Calculated properties

formula	case	method	remark	soft TO mode frequency for E ∥ a [cm^-1]	wavenumber of the soft transverse optical phonon polarised along b [cm^-1]	frequency of the soft mode polarized along c [cm^-1]	relative contribution of the soft mode to the lattice dielectric constant along a	proportion of the ionic dielectric response along b arising from the soft phonon	fractional soft-mode contribution to ε_ion along c
F-doped anatase TiO2 with 4 F substituting for O and 1 titanium vacancy per 8 formula units	lowest-energy configuration found, zero stress, space group P2, axes of the ideal anatase cell with a ≤ b	DFT-PBEsol	the same calculation in r2SCAN+rVV10 missed its lab check	68	68	336	0.11	0.11	0.22
rock-salt polymorph of MgO	(111) film at 0% biaxial strain, space group Fm-3m, pseudocubic axes a ≤ b ≤ c	DFT (LDA)	the same calculation in r2SCAN+rVV10 missed its lab check; r2SCAN+rVV10 missed a lab check of how strain shifts anatase's soft mode	414	414	414	0.33	0.33	0.33
rutile TiO2 supercell (8 formula units) with 2 La and 1 Mo substituting for Ti atoms	lowest-energy arrangement identified, zero stress, space group P1, ideal rutile cell setting with a ≤ b	DFT (LDA)	the same calculation in r2SCAN+rVV10 missed its lab check; the rutile cell is partly reconstructed; the cell is polar, so this may be a frozen ferroelectric's response; undoped rutile TiO2 comes out much too soft	76	143	259	0.13	0.22	0.10
anatase TiO2 co-doped with 2 Ga and 1 W on Ti sites per 16 formula units	lowest-energy arrangement identified, zero stress, space group P-4m2, ideal anatase cell setting with a ≤ b	DFT (LDA)	the same calculation in r2SCAN+rVV10 missed its lab check	254	254	340	0.43	0.43	0.53
LaAlO3 perovskite	(110)-oriented film under 0% biaxial strain, space group C2/c, pseudocubic setting with a ≤ b	DFT-PBEsol	the same calculation in r2SCAN+rVV10 missed its lab check; its symmetry isn't settled; r2SCAN+rVV10 missed a lab check of how strain shifts anatase's soft mode	160	160	160	0.33	0.33	0.30
anatase TiO2 with 1 Lu for Ti and 1 interstitial H in 8 formula units	lowest arrangement found, stress-free, space group Cm, the ideal anatase cell's axes a ≤ b	DFT-PBEsol	the same calculation in r2SCAN+rVV10 missed its lab check; the cell is polar, so this may be a frozen ferroelectric's response	124	51	264	0.14	0.31	0.12
rs-MgO (16-f.u. supercell, 4 Mg replaced with Be)	one quasi-random cell, (001) film clamped to the lattice of VN, space group P1, pseudocubic axes a ≤ b	DFT (LDA)	the same calculation in r2SCAN+rVV10 missed its lab check; r2SCAN+rVV10 missed a lab check of how strain shifts anatase's soft mode	529	170	263	0.12	0.10	0.08
rutile phase of TiO2	(111) film coherently strained to MoO2, space group C2/c, ideal rutile axes with a ≤ b	DFT-PBEsol	the same calculation in r2SCAN+rVV10 missed its lab check; r2SCAN+rVV10 missed a lab check of how strain shifts anatase's soft mode; undoped rutile TiO2 comes out much too soft	122	122	85	0.16	0.16	0.26
Sr3Ti2O7 member of the Ruddlesden-Popper homologous series	(001) film at +2% biaxial strain, space group Cmc21, the ideal Ruddlesden-Popper cell's axes a ≤ b	DFT-PBEsol	the same calculation in r2SCAN+rVV10 missed its lab check; functionals give different space groups; the cell is polar, so this may be a frozen ferroelectric's response; r2SCAN+rVV10 missed a lab check of how strain shifts anatase's soft mode	89	89	191	0.11	0.11	0.29
a (100) superlattice of rutile TiO2 and HfO2	3 and 1 cation planes in turn, stress-free, space group P2, the ideal rutile cell's axes	r2SCAN+rVV10	this method missed its lab check; the cell is polar, so this may be a frozen ferroelectric's response; undoped rutile TiO2 comes out much too soft	165	165	93	0.32	0.36	0.28
SrTiO3/LaScO3 superlattice (perovskite structure, (110) orientation)	repeat unit of 1 then 1 cation layers, unstressed, symmetry P21, pseudocubic cell with b ≥ a	r2SCAN+rVV10	this method missed its lab check; the cell is polar, so this may be a frozen ferroelectric's response; omits the quantum motion that keeps real SrTiO3 non-polar	95	95	146	0.23	0.10	0.38
anatase TiO2 with 4 Ti replaced by Si in a supercell of 8 formula units	one SQS realization, zero-stress geometry, s.g. P2221, axes in the parent anatase setting with a ≤ b	r2SCAN+rVV10	this method missed its lab check	336	336	267	0.12	0.12	0.13
Ca3Hf2O7 member of the Ruddlesden-Popper homologous series	(001) film at +2% biaxial strain, space group Cmc21, the ideal Ruddlesden-Popper cell's axes a ≤ b	DFT-PBEsol	the same calculation in r2SCAN+rVV10 missed its lab check; r2SCAN+rVV10 missed a lab check of how strain shifts anatase's soft mode	148	148	118	0.11	0.11	0.15
SrTiO3 (perovskite, 8 f.u. cell, 1 Ga in place of Ti, 1 F in place of O)	lowest-energy configuration found, zero stress, space group Pm, pseudocubic axes with a ≤ b ≤ c	DFT (LDA)	the same calculation in r2SCAN+rVV10 missed its lab check; the cell is polar, so this may be a frozen ferroelectric's response; omits the quantum motion that keeps real SrTiO3 non-polar	103	95	104	0.44	0.60	0.15
anatase TiO2	(100) film at +0.5% biaxial strain, space group Imma, the ideal anatase cell's axes	DFT-PBEsol	the same calculation in r2SCAN+rVV10 missed its lab check; r2SCAN+rVV10 missed a lab check of how strain shifts anatase's soft mode	235	214	322	0.80	0.86	1
a (111) superlattice of perovskite SrTiO3 and BaTiO3	1 and 3 cation planes in turn, stress-free, space group R3m, pseudocubic axes a ≤ b ≤ c	r2SCAN+rVV10	this method missed its lab check; the cell is polar, so this may be a frozen ferroelectric's response; omits the quantum motion that keeps real SrTiO3 non-polar	166	166	166	0.22	0.22	0.30
perovskite CaHfO3	(110) film at +2% biaxial strain, space group Pnma, pseudocubic axes a ≤ b	DFT (LDA)	the same calculation in r2SCAN+rVV10 missed its lab check; r2SCAN+rVV10 missed a lab check of how strain shifts anatase's soft mode	169	169	82	0.15	0.15	0.45
perovskite BaTiO3 supercell of 8 formula units with 1 Ba vacancy and 1 O vacancy	lowest-energy configuration found, zero stress, space group Cm, pseudocubic axes with a ≤ b ≤ c	DFT-PBEsol	the same calculation in r2SCAN+rVV10 missed its lab check; the cell is polar, so this may be a frozen ferroelectric's response	152	152	150	0.15	0.15	0.14
perovskite-type CaTiO3 co-doped on the O sublattice with 1 N and 1 F per 8 formula units	stress-free P1 cell, most stable ordering found, pseudocubic frame with a ≤ b ≤ c	DFT (LDA)	the same calculation in r2SCAN+rVV10 missed its lab check; functionals disagree on how polar it is	197	119	61	0.22	0.22	0.88
Ruddlesden-Popper Sr3Ti2O7 with 2 La for Sr and 2 Sc for Ti in 2 formula units	lowest arrangement found, stress-free, space group P-1, the ideal Ruddlesden-Popper cell's axes a ≤ b	r2SCAN+rVV10	this method missed its lab check	44	44	143	0.41	0.38	0.12
(Y, F) co-doped rutile TiO2 with 2 Y replacing Ti and 2 F replacing O in 8 formula units	lowest-energy arrangement identified, zero stress, space group P1, ideal rutile cell setting with a ≤ b	r2SCAN+rVV10	this method missed its lab check; the rutile cell is partly reconstructed; undoped rutile TiO2 comes out much too soft	234	240	93	0.11	0.23	0.30
perovskite-type SrTiO3 in which calcium replaces 2 of the strontium atoms in 8 formula units	disorder represented by one SQS, zero external stress, Pmm2 space group, a ≤ b ≤ c in pseudocubic notation	DFT-PBEsol	the same calculation in r2SCAN+rVV10 missed its lab check; the perovskite cell's tilts and polarity may come from its cation order; the cell is polar, so this may be a frozen ferroelectric's response; omits the quantum motion that keeps real SrTiO3 non-polar	51	64	63	0.88	0.92	0.49
rutile TiO2 with 1 Ti replaced by Ga and 1 interstitial hydrogen in a supercell of 8 formula units	lowest-energy arrangement identified, zero stress, space group P1, ideal rutile cell setting with a ≤ b	DFT-PBEsol	the same calculation in r2SCAN+rVV10 missed its lab check; the cell is polar, so this may be a frozen ferroelectric's response; undoped rutile TiO2 comes out much too soft	25	25	86	0.73	0.72	0.68
rock-salt MgO	(001) film clamped to the lattice of VN, space group I4/mmm, pseudocubic axes a ≤ b	DFT (LDA)	the same calculation in r2SCAN+rVV10 missed its lab check; r2SCAN+rVV10 missed a lab check of how strain shifts anatase's soft mode	509	509	339	1	1	1
In/Cl co-substituted anatase TiO2 with 1 In on the Ti sublattice and 1 Cl on the O sublattice per 8 f.u.	lowest-energy arrangement identified, unstressed, Cm, a ≤ b in the ideal anatase setting	DFT-PBEsol	the same calculation in r2SCAN+rVV10 missed its lab check; functionals give different forms of the anatase cell; functionals disagree on how polar it is; its symmetry isn't settled	18	283	399	0.21	0.13	0.36
CaTiO3 perovskite (1 Y replacing Ti, 1 H interstitial, 8-f.u. cell)	stress-free P1 cell, most stable ordering found, pseudocubic frame with a ≤ b ≤ c	r2SCAN+rVV10	this method missed its lab check; the cell is polar, so this may be a frozen ferroelectric's response	78	78	201	0.19	0.39	0.07
(Dy, F) co-doped rutile TiO2 with 1 Dy replacing Ti and 1 F replacing O in 8 formula units	energetically most favorable arrangement found, stress-free monoclinic cell (Cm), referred to ideal rutile axes with a ≤ b	DFT-PBEsol	the same calculation in r2SCAN+rVV10 missed its lab check; undoped rutile TiO2 comes out much too soft	177	177	115	0.62	0.62	0.25
Ruddlesden-Popper Ca2SnO4	stress-free, space group Pbca, the ideal Ruddlesden-Popper cell's axes a ≤ b	r2SCAN+rVV10	this method missed its lab check	248	248	210	0.12	0.12	0.27
Sr3Hf2O7 member of the Ruddlesden-Popper homologous series	(001) epilayer, biaxial strain -2%, SG C2/c, ideal R-P axes, a ≤ b	r2SCAN+rVV10	this method missed its lab check; r2SCAN+rVV10 missed a lab check of how strain shifts anatase's soft mode	106	106	267	0.12	0.12	0.42
perovskite BaTiO3 with 5 Sn for Ti in 8 formula units	one quasi-random cell, stress-free, space group Amm2, pseudocubic axes a ≤ b ≤ c	r2SCAN+rVV10	this method missed its lab check	150	256	256	0.12	0.10	0.10
BaTiO3 perovskite	film orientation: (001), in-plane lattice: clamped to SrVO3, space group: P4mm, axes: pseudocubic with a ≤ b	DFT-PBEsol	the same calculation in r2SCAN+rVV10 missed its lab check; the cell is polar, so this may be a frozen ferroelectric's response; r2SCAN+rVV10 missed a lab check of how strain shifts anatase's soft mode	176	176	158	0.11	0.11	0.65
LaScO3 perovskite	(001)-oriented film under +3% biaxial strain, space group P21/m, pseudocubic setting with a ≤ b	DFT-PBEsol	the same calculation in r2SCAN+rVV10 missed its lab check; r2SCAN+rVV10 missed a lab check of how strain shifts anatase's soft mode	94	116	142	0.11	0.54	0.11